DFT results

1. isolated slab with 8 metal-atom layers built from bulk P21/c HfO2 in the (011) orientation, 37 Å² surface cell with 3 O chemisorbed on each side of the slab in a peroxide configuration: r2SCAN+rVV10 (remark: not checked against measurements) separation of cation layers 7 and 8 (layer 1 at the face with the higher vacuum level) 1.480 Å
2. unsupported (112) nanosheet comprising 8 cationic layers of t-Hf0.5Zr0.5O2 (P42/nmc), 1 H2O adsorbed on each side of the slab per 37 Å² cell, Hf and Zr on alternating planes, indexed to a 3.6 × 3.6 × 5.2 Å bulk cell: r2SCAN+rVV10 (remark: not checked against measurements; it may have no barrier to the lower form; sensitive to the arrangement of H; only metastable) separation of cation layers 7 and 8 (layer 1 at the face with the higher vacuum level) 1.668 Å
3. freestanding ZrO2 membrane with (101) faces and 8 cation layers, derived from the polar oIII polymorph (Pca2_1), slab at +3% equibiaxial strain, polar axis along [001], coverage of 1 OH⁻ (positive face) and 1 H⁺ (negative face) per 39 Å²: r2SCAN+rVV10 (remark: not checked against measurements) interlayer spacing between cation layers 7 and 8 (numbered from the positively polarized surface) 1.561 Å